At the r2SCAN + Kubo-Greenwood on PBEsol geometries level, Si randomly substituted for Pt in orthorhombic PtSi (space group Pnma) (concentration 12% on the platinum sublattice, 6.0 per 100 sites overall, frozen ions, orientationally averaged) (remark: not checked against measurements; the perfect host distorts too; part may come from the host's own distortion; many defects may have changed form on relaxing) shows a residual resistivity of 162 μΩ cm and a residual resistivity per defect concentration of 27 μΩ cm per % of sites.
According to rev-vdW-DF2, AlH3Cl(ads) → AlH2Cl(ads) + H(ads) on Al-terminated θ-phase CuAl2(001) (remark: this method puts whole depositions too far uphill) has a reaction energy (each species adsorbed separately) of 0.28 eV.
According to HSE06, the N–vacancy complex (N(O)–V(O)) in beta-Ga2O3 (charge 0, spin 1/2, on the O site with 3 Ga at a mean 1.91 Å and the O site with 4 Ga at a mean 2.01 Å, about Cs symmetry, nucleus: N with 4 Ga at 1.91 to 1.98 Å, part of the defect, 4.16 Å from the atom with the most spin) (remark: this charge is never the stable one) has a principal ¹⁴N hyperfine value (smallest in size) of 10.9 MHz, a principal ¹⁴N hyperfine value (middle in size) of 10.9 MHz, a principal ¹⁴N hyperfine value (largest in size) of 15.1 MHz and a core-polarization part of the isotropic ¹⁴N hyperfine coupling of -1.09 MHz.
At the RPBE level, the asymmetric 48.6° grain boundary (2 -5 0)/(-14 -1 8) (Σ87) in L12 Al3Sc (remark: not checked against measurements) shows a grain boundary energy of 1.02 J/m².
At the rev-vdW-DF2 level, the reaction Ti(C6H6)* → Ti(cyclo[CCHCHCHCHCH])* + H* on Si-terminated C49-TiSi2(021) (axes a < c < b) (remark: this method missed its lab check) shows an activation barrier from the adsorbed reactant of 2.00 eV.
According to DD-PBE0 on HSE06 geometries, the Ge–Co complex (Ge(Si)–Co(i)) in c-Si (charge +1, spin 1, about C2v symmetry, nucleus: Si with 4 Si at 2.36 to 2.39 Å and 1 Co at 2.75 Å, 2.75 Å from the atom with the most spin, mean of 4 alike) has a net spin on the atom (in its Voronoi cell) of 0.002 electrons.
According to harmonic transition-state theory on RPBE//rev-vdW-DF2, the reaction WOI* → WI* + O* on Si-terminated tetragonal WSi2(112) (remark: the saddle has no imaginary mode on a rigid slab; the barrier may be too low, as DFT didn't follow the whole path) has a log10 of the forward rate constant in s⁻¹ (200 °C) of -0.1, a log10 of the forward rate constant in s⁻¹ (300 °C) of 2.1 and a log10 of the forward rate constant in s⁻¹ (400 °C) of 3.7.
According to LAK on r2SCAN geometries, a Ga atom (bonded to 5 O; 3.52 Å from the defect) at an O vacancy holding two H (charge +2; as one H on metal and a hydroxyl; the missing O was bonded to 1 In and 2 Ga; nearest metals Ga at 1.7 Å, In at 2.2 Å, Ga at 2.5 Å, Zn at 3.0 Å and Ga at 3.5 Å) in a-InGaZnO4 at a low density of 5.53 g/cm³ (remark: such values missed their lab check; a learned potential made the glass) has a quadrupole coupling C_Q of ⁷¹Ga of -25.2 MHz.
At the B2GP-PLYP-D3(BJ)//ωB97X-D3(BJ) level, the gas-phase bond fission of SbFBr2 yielding SbBr2 + F (remark: not checked against measurements) shows a bond dissociation energy at 0 K of 4.50 eV.
At the ωB97M-V//ωB97X-D3(BJ) level, the gas-phase dissociation TaF4(NHMe) → TaF4 + NHMe (remark: not checked against measurements) shows a bond dissociation energy at 0 K of 3.99 eV.
According to RPBE on rescaled r2SCAN geometries, an unsupported 1.27-nm-thick nanosheet with (10-10) faces, made of hexagonal NTa (space group P-6m2) (10-atomic-layer slab, asymmetrically terminated, topmost layer Ta) (remark: a slightly lower magnetic state may exist) has a density of states at the Fermi level of 0.369 states/(eV atom).
At the optB88-vdW//rev-vdW-DF2 level, monoclinic Cl3MoO (space group P2_1/c) (remark: not checked against measurements; has imaginary modes; open d shells are described poorly without a U) shows a harmonic free energy of formation at 200 °C (from solid Mo and O2 gas at 1 bar and Cl2 gas at 1 bar) of -1.074 eV/atom, a harmonic free energy of formation at 300 °C (from solid Mo and O2 gas at 1 bar and Cl2 gas at 1 bar) of -1.013 eV/atom and a harmonic free energy of formation at 400 °C (from solid Mo and O2 gas at 1 bar and Cl2 gas at 1 bar) of -0.953 eV/atom.
According to transition-state theory on HSE06-D3(BJ)//r2SCAN+rVV10, the reaction HfCl4 → HfCl3* + Cl* (dissociative adsorption) on bare α-quartz SiO2(0001), closed by siloxane bridges (1.44 nm² surface cell) (remark: r2SCAN+rVV10 missed its lab check on barriers; a lower path may exist; may be largely strain; the saddle may be that of another motion) has a log10 of the rate of crossing the barrier in s⁻¹ (from the gas at 1 Torr, per free site, 100 °C) of -46.6, a log10 of the rate of crossing the barrier in s⁻¹ (from the gas at 1 Torr, per free site, 200 °C) of -36.6, a log10 of the rate of crossing the barrier in s⁻¹ (from the gas at 1 Torr, per free site, 300 °C) of -30.1, a log10 of the rate of crossing the barrier in s⁻¹ (from the gas at 1 Torr, per free site, 400 °C) of -25.5, a log10 of the rate constant of crossing the barrier in s⁻¹ (from the adsorbed state, 100 °C) of -41.8 and a log10 of the rate constant of crossing the barrier in s⁻¹ (from the adsorbed state, 200 °C) of -30.5.
According to ωB97X-D3(BJ), gaseous Si(CH3)3(OSiH3) has a dipole moment of 1.15 D.
According to RPBE ΔSCF on r2SCAN+rVV10 geometries, a C atom (bonded to 3 H and Si; one of 3 alike) of intact adsorbed SiMe3(NMe2) on adsorbate-free W (110) facet (areal coverage of 0.88 per square nanometer) (remark: its lab check passed, but had no case like this; the hole is probably overscreened in this small cell; a charge-transfer final state, so the main line may lie higher) has a core-level C 1s binding energy (from the Fermi level, calibrated to one measured line) of 285.12 eV.
According to ωB97X-D3(BJ), gaseous RhCp(CO)(OH2) (name: aqua(carbonyl)(cyclopentadienyl)rhodium) has a Hirshfeld charge on the Rh atom of 0.16 e, a Hirshfeld charge on the cyclopentadienyl ligand of -0.15 e, a Hirshfeld charge on the carbonyl ligand of -0.18 e and a Hirshfeld charge on the aqua ligand of 0.18 e.
At the r2SCAN-D4/SMD//B3LYP-D4 with no outer waters level, the aqueous equilibrium [WO2(C3H3O4)(OH)(H2O)] + C3H4O4 ⇌ [WO2(C3H3O4)2(H2O)] + H2O (ligand, in any protonation state: malonate) (remark: not checked against measurements, and ωB97M-V/SMD's mean absolute error on binding constants is 8.1 log units) shows a log10 of the equilibrium constant at 25 °C of -4.0.
According to r2SCAN with HSE06 band edges, Sn at the Y position (Sn(Y)) in cubic O3Y2 (space group Ia-3) (at the 8a Wyckoff position with 6 O nearest neighbours, average distance 2.28 Å) (remark: the carriers may be the host's own; a charge may not be stable; the host's gap may be too narrow; this method missed its lab check) has a transition level above valence band (-1/-2) of 5.35 eV and a transition level below conduction band (-1/-2) of 0.30 eV.
At the harmonic transition-state theory on optB88-vdW//rev-vdW-DF2 level, the reaction CH2CNCH2* → CH2CN* + CH2* on Si-terminated NiSi2(111) (remark: the same calculation in rev-vdW-DF2 missed its lab check on barriers) shows a log10 of the forward rate constant in s⁻¹ (200 °C) of 5.4, a log10 of the forward rate constant in s⁻¹ (300 °C) of 7.0, a log10 of the forward rate constant in s⁻¹ (400 °C) of 8.1 and a log10 of the backward rate constant in s⁻¹ (300 °C, per site at unit coverages) of 5.3.
According to ωB97M-V/SMD//B3LYP-D4, aqueous-phase HF attack on a Ge(GeH3)2F–H cluster representing germanium with cleavage of the Ge–H bond (associative pathway, 3 additional explicit waters, etchant concentration 1 mol/L) (remark: this method missed its lab check) has an electronic energy of the reactant complex relative to the separated reactants of -26.4 kJ/mol, an electronic energy of the first transition state relative to the separated reactants (Ge-F forms and 2 H transfers) of -10.5 kJ/mol, an electronic energy of the intermediate relative to the separated reactants (adduct) of -11.4 kJ/mol, an electronic energy of the second transition state relative to the separated reactants (Ge-H breaks and H transfer) of 80.6 kJ/mol and an electronic energy of the product complex relative to the separated reactants of -36.2 kJ/mol.
According to HSE06, Ti at the Ge position (Ti(Ge)) in tetragonal ordered Ge0.25Si0.75 (space group P-4m2) (ordered compound, μi set to the pure elements) (remark: a hybrid suits this metal reservoir poorly; not checked against measurements) has a formation energy with Fermi level in mid gap of 2.28 eV, a most stable charge with Fermi level in mid gap of 0.00 e and a formation energy with Fermi level at valence band top (charge 0) of 2.28 eV.
According to HSE06 on r2SCAN geometries, an H atom (neighbours In at 1.82 Å (which has 5 O), In at 2.28 Å (4 O); nearest O at 2.51 and 2.68 Å) at an O vacancy holding two H (charge 0; as two H on metals; the missing O was bonded to 4 In; nearest metals In at 2.1 Å, In at 2.2 Å, In at 2.7 Å, In at 3.0 Å and In at 3.5 Å) in amorphous In-Zn-O with In:Zn = 2:1 (remark: such values missed their lab check, which had only other elements; a learned potential made the glass; the structure isn't a minimum in HSE06) has a quadrupole coupling C_Q of ²H of 0.050 MHz and a field-gradient asymmetry η of 0.09.
According to HSE06, V_O with added N near the a-Al2O3/a-InGaZnO4 interface (distance from interface 1 into the amorphous InGaZnO4: 2.4 Å) (remark: one site in one model; a nearby site is lower; a lower state of another sort isn't counted; a lower structure may be missing; includes a wider rearrangement of the stack; not checked against measurements) has a binding energy (positive if bound) relative to a free N atom (charge +2 before and after) of 2.73 eV.
At the RPBE//rev-vdW-DF2 level, formation of cyclo[CH(SiCl)CHCHCHCH]* and Cl* from cyclo[CH(SiCl2)CHCHCHCH]* on the CoSi2(110) facet with Co/Si termination (remark: not checked against measurements) shows a reaction energy (each species adsorbed separately) of 0.23 eV.
At the r2SCAN level, an In atom (bonded to 4 O; to 5 O without the defect; 2.07 Å from the defect) at an O vacancy (charge 0; the missing O was bonded to 1 In, 1 Ga and 1 Zn; nearest metals Ga at 1.5 Å, Zn at 1.6 Å, In at 2.1 Å, In at 3.2 Å and In at 3.4 Å) in amorphous multicomponent oxide with In, Ga and Zn cations in a mole ratio of 4:2:3 (remark: not checked against measurements; a learned potential made the glass; with the core hole its sign may differ) shows an initial-state In 1s binding-energy shift (relative to its element's mean in the defect-free film) of 0.35 eV and an initial-state In 1s binding-energy shift (relative to the same atom without the defect) of 0.60 eV.
At the RPBE ΔSCF on r2SCAN+rVV10 geometries level, a C atom (bonded to H, 2 C and In; one of 5 alike) of gaseous (cyclopentadienyl)indium (InCp) (isolated molecule) (remark: its lab check passed, but lacked some of these elements) shows a core-level C 1s binding energy (from the vacuum level, calibrated to one measured line) of 289.76 eV and a core-level C 1s binding-energy shift (relative to C bonded to 4 H in gaseous CH4) of -1.08 eV.
At the DD-PBE0 level, an O vacancy in amorphous In-Ga-Zn oxide (In:Ga:Zn = 1:1:4) (156-atom sample no. 3, Fermi level at the conduction band minimum, against ½O2) (remark: a learned potential made the glass; not checked against measurements; the highest saddle's energy is only estimated) shows a lowest formation energy plus long-range migration barrier (charge +2) of 4.70 eV.
At the ωB97M-V/SMD//B3LYP-D4 with 12 explicit outer waters plus a DLPNO-CCSD(T) correction found without them level, the substitution step from [TiF2(OH)2(H2O)2] + HF to [TiF3(OH)(H2O)2] + H2O in water (remark: not checked against measurements, and ωB97M-V/SMD's mean absolute error on binding constants is 1.8 log units) shows a log10 of the equilibrium constant at 25 °C of 3.2.
At the rev-vdW-DF2 level, Mo((CH3)3CN) adspecies on the Si-terminated (110) surface of Mo3Si shows a shortest bond from adsorbate Mo to surface Si of 2.48 Å, a shortest bond from adsorbate Mo to surface Mo of 2.53 Å, a shortest bond from adsorbate N to surface Si of 1.79 Å, a shortest bond from adsorbate N to surface Mo of 2.37 Å, a longest C-C bond length within the adsorbate of 1.54 Å and a Mo-C bond length within the adsorbate of 2.62 Å.
At the PBEsol level, wurtzite AlN containing 33.3 at.% neodymium relative to total cations (zero stress, one Al32Nd16N48 special quasirandom structure (SQS)) (remark: the same calculation in r2SCAN+rVV10 missed its lab check) shows an optical permittivity perpendicular to c of 6.39 and an optical permittivity along c of 6.36.
According to rev-vdW-DF2, CHCH2OH_ads on cobalt (0001) (remark: this method missed its lab check) has a formation energy (against CH4(g), H2O(g) and H2(g)) of 2.04 eV.
According to rev-vdW-DF2, the reaction Ru(dmbd)(CO)3* → Ru(CO)3* + dmbd* on Ru(0001) (dmbd: 2,3-dimethylbutadiene) (remark: this method missed its lab check; a ligand is bound by another atom than usual; the path may rise further; only an estimate, as no saddle converged) has an activation barrier from the adsorbed reactant of 1.27 eV.